[PET-OMAD-S (machine-learned potential)] In5N3As2 [I4/mmm]: shear modulus (Hill average) = 26.70 GPa, Young's modulus (Hill average) = 72.38 GPa, elastic constant C11 = 137.6 GPa, elastic constant C12 = 68.69 GPa, elastic constant C13 = 65.84 GPa, elastic constant C33 = 92.53 GPa
[HSE06+D3(BJ)] V3TeSe5 [Cm], at the lattice parameters of Ta3TeSe5 (remark: doubtful): density of states within about 0.2 eV of the Fermi level = 0.207 states/eV per atom
[r2SCAN+rVV10] C11b AlCr2: density of states within about 0.2 eV of the Fermi level = 0.780 states/eV per atom, mean Fermi velocity = 3.021 10⁵ m/s
[DFT-r2SCAN] HgPb2Te3 [Immm]: density of states within about 0.2 eV of the Fermi level = 0.279 states/eV per atom
[mBEEF] TaMo2VSe8 [P3m1], uniaxial ε_[11-20] = +1.5%, ε_⊥ = 0: magnetic moment = 0.15 μB per atom
[DFT-PBEsol] W12MoNb2Ta [Fmmm], at 16 GPa: volume = 15.2 Å³ per atom
[DFT-r2SCAN] Sn2BaRb2Se4 [C2/m]: formation energy = -1.22 eV per atom
[GAM] ordered LaP0.2Sb0.8 [I4/mmm], under biaxial strain of +3.6% in the (001) plane: energy relative to the unstrained cell = 22.53 meV/atom, mean in-plane stress, positive in tension = 3.124 GPa